Calculated properties

Task: estimate the DFT-r2SCAN result for NiSi2Y2Zn [Pmm2, #25].
Answer: formation energy -0.78 eV per atom

Q: What does DFT-r2SCAN give for Mn3RuZr2 [P6_3/mmc, #194]?
A: The formation energy is -0.28 eV per atom.

Q: What does r2SCAN+rVV10 give for scandium(III) telluride [R-3c, #167]?
A: The formation energy is -1.41 eV per atom.

Task: estimate the r2SCAN+rVV10 result for AlBr6KMg [P-31c, #163].
Answer: formation energy -1.55 eV per atom

Q: What does DFT-r2SCAN give for AuNb3Ta4 [Pmmm, #47]?
A: The formation energy is -0.04 eV per atom.

Task: estimate the DFT-r2SCAN result for Al7Ba2Cu [P-4m2, #115].
Answer: formation energy -0.24 eV per atom

Q: What does DFT-r2SCAN give for EuGe2K3O7 [P6_3/mmc, #194]?
A: The formation energy is -2.19 eV per atom.

Q: What does DFT-r2SCAN give for Ba2IrPtIn4 [Amm2]?
A: The formation energy is -0.64 eV per atom.

Task: estimate the DFT-r2SCAN result for Ca4IrPd [C2/c].
Answer: formation energy -0.46 eV per atom

Q: What does DFT-r2SCAN give for CuFe5Pt6 [Cmmm, #65]?
A: The formation energy is -0.32 eV per atom.

Q: What does DFT-r2SCAN give for Ti4RhPd3 [P4/mmm]?
A: The formation energy is -0.60 eV per atom.

Task: estimate the DFT-r2SCAN result for AgSe2Tb [I4_1md, #109].
Answer: formation energy -1.40 eV per atom